amorphous InGaZnO₄ with a low mass density of 5.24 g cm⁻³, O atom (bonded to 1 In and 2 Ga; 3.25 Å from the defect) at an O vacancy with one H 3.9 Å away (charge -1; as H on metal; the missing O was bonded to 2 In and 1 Ga; the metals nearest to the vacant site are In at 1.6 Å, In at 2.0 Å, In at 2.9 Å, In at 3.5 Å and Ga at 3.5 Å)
functional: LAK on r2SCAN geometries
remark: such values missed their lab check; a learned potential made the glass; metals trap two of the electrons, and in HSE06 such forms are almost never as stable as charge +1
¹⁷O quadrupole coupling C_Q (eQV_zz/h): 4.94 MHz

amorphous In-Zn-O with In:Zn = 1:2, O atom (bonded to 2 In and 2 Zn; to 2 In and 3 Zn without the defect; 2.59 Å from the defect) at an O vacancy (charge +2; the missing O was bonded to 1 In and 3 Zn; nearest metals Zn at 2.1 Å, Zn at 2.3 Å, In at 2.6 Å, Zn at 2.9 Å and Zn at 2.9 Å)
functional: DFT (r2SCAN)
remark: such values missed their lab check; a learned potential made the glass
¹⁷O quadrupole coupling C_Q (eQV_zz/h): -3.00 MHz
asymmetry parameter η of the electric field gradient tensor: 0.39